DFT results

Q: What does G0W0 with the Wannier-Mott model (from r2SCAN) give for Cd$_{2}$BeO$_{3}$ (space group Cmc2$_{1}$, #36) (remark: with the binding by the Wannier-Mott model)?
A: The G0W0-BSE energy of the first direct exciton is 2.56 eV.

Task: estimate the G0W0 with the Wannier-Mott model (from r2SCAN) result for LiSmS$_{2}$ (space group I4$_{1}$/amd, #141) (remark: with the binding by the Wannier-Mott model).
Answer: G0W0-BSE energy of the first direct exciton 3.45 eV

Task: estimate the G0W0 with the Bethe-Salpeter equation (from r2SCAN) result for ZnAl$_{4}$S$_{7}$ (space group Pmn2$_{1}$, #31).
Answer: G0W0-BSE energy of the first direct exciton 4.65 eV and calculated exciton binding energy included in the optical gap 0.46 eV

Q: What does G0W0 with the Bethe-Salpeter equation (from r2SCAN) give for Mg$_{8}$Cd$_{3}$SnS$_{12}$ (space group P1, #1)?
A: The G0W0-BSE energy of the first direct exciton is 2.59 eV and the calculated exciton binding energy included in the optical gap is 0.60 eV.

Q: What does G0W0 with the Bethe-Salpeter equation (from r2SCAN) give for SrBi$_{2}$O$_{6}$ (space group P$\bar{3}$1m, #162)?
A: The G0W0-BSE energy of the first direct exciton is 2.94 eV and the calculated exciton binding energy included in the optical gap is 0.39 eV.

Task: estimate the G0W0 with the Bethe-Salpeter equation (from r2SCAN) result for gallium orthoniobate (space group C2/m, #12).
Answer: G0W0-BSE energy of the first direct exciton 4.81 eV and calculated exciton binding energy included in the optical gap 1.13 eV

Q: What does G0W0 with the Bethe-Salpeter equation (from r2SCAN) give for Ca$_{2}$Ge$_{3}$O$_{8}$ (space group C2/m, #12)?
A: The G0W0-BSE energy of the first direct exciton is 5.72 eV and the calculated exciton binding energy included in the optical gap is 0.47 eV.

Task: estimate the G0W0 with the Bethe-Salpeter equation (from r2SCAN) result for α-LiFeO2-type lithium indate.
Answer: G0W0-BSE energy of the first direct exciton 4.32 eV and calculated exciton binding energy included in the optical gap 0.25 eV